Simulation summary

According to HSE06 + SOC, CB electrons in Al<sub>2</sub>BaTe<sub>2</sub>Se<sub>2</sub> (Cccm) has a Seebeck coefficient at 600 K (doping 1e+18 per cm³) of -481 μV/K, a Seebeck coefficient at 600 K (doping 1e+19 per cm³) of -287 μV/K, a Seebeck coefficient at 600 K (doping 1e+20 per cm³) of -129 μV/K and a Seebeck coefficient at 600 K (doping 1e+21 per cm³) of -68 μV/K.
At the HSE06 + SOC level, p-type carriers in Ru<sub>2</sub>As<sub>3</sub>P (Pm) shows a Seebeck coefficient at 600 K (doping 1e+18 per cm³) of 541 μV/K, a Seebeck coefficient at 600 K (doping 1e+19 per cm³) of 348 μV/K, a Seebeck coefficient at 600 K (doping 1e+20 per cm³) of 186 μV/K and a Seebeck coefficient at 600 K (doping 1e+21 per cm³) of 108 μV/K.
At the HSE06 + SOC level, p-type carriers in K<sub>2</sub>SnN<sub>6</sub>H<sub>12</sub> (R-3) (remark: The holes are so heavy that they may hop rather than move in bands, which the calculation assumes) shows a Seebeck coefficient at 600 K (doping 1e+18 per cm³) of 813 μV/K, a Seebeck coefficient at 600 K (doping 1e+19 per cm³) of 615 μV/K, a Seebeck coefficient at 600 K (doping 1e+20 per cm³) of 416 μV/K and a Seebeck coefficient at 600 K (doping 1e+21 per cm³) of 215 μV/K.
At the r2SCAN + SOC level, holes in Y2SiO5 (P21/c) shows a Seebeck coefficient at 600 K (doping 1e+18 per cm³) of 755 μV/K, a Seebeck coefficient at 600 K (doping 1e+19 per cm³) of 557 μV/K, a Seebeck coefficient at 600 K (doping 1e+20 per cm³) of 358 μV/K and a Seebeck coefficient at 600 K (doping 1e+21 per cm³) of 157 μV/K.
At the r2SCAN + SOC level, holes in CdAl4As4S (R3m) shows a Seebeck coefficient at 600 K (doping 1e+18 per cm³) of 546 μV/K, a Seebeck coefficient at 600 K (doping 1e+19 per cm³) of 352 μV/K, a Seebeck coefficient at 600 K (doping 1e+20 per cm³) of 184 μV/K and a Seebeck coefficient at 600 K (doping 1e+21 per cm³) of 83 μV/K.
According to r2SCAN + SOC, CB electrons in Y<sub>4</sub>O<sub>4</sub>S<sub>3</sub> (Amm2) has a Seebeck coefficient at 600 K (doping 1e+18 per cm³) of -611 μV/K, a Seebeck coefficient at 600 K (doping 1e+19 per cm³) of -414 μV/K, a Seebeck coefficient at 600 K (doping 1e+20 per cm³) of -226 μV/K and a Seebeck coefficient at 600 K (doping 1e+21 per cm³) of -73 μV/K.
At the r2SCAN + SOC level, holes in Ba3YRhO6 (R-3c) (remark: The holes are so heavy that they may hop rather than move in bands, which the calculation assumes) shows a Seebeck coefficient at 600 K (doping 1e+18 per cm³) of 834 μV/K, a Seebeck coefficient at 600 K (doping 1e+19 per cm³) of 636 μV/K, a Seebeck coefficient at 600 K (doping 1e+20 per cm³) of 438 μV/K and a Seebeck coefficient at 600 K (doping 1e+21 per cm³) of 239 μV/K.
According to HSE06 + SOC, p-type carriers in SbO<sub>2</sub> (Pnna) has a Seebeck coefficient at 600 K (doping 1e+18 per cm³) of 739 μV/K, a Seebeck coefficient at 600 K (doping 1e+19 per cm³) of 541 μV/K, a Seebeck coefficient at 600 K (doping 1e+20 per cm³) of 343 μV/K and a Seebeck coefficient at 600 K (doping 1e+21 per cm³) of 150 μV/K.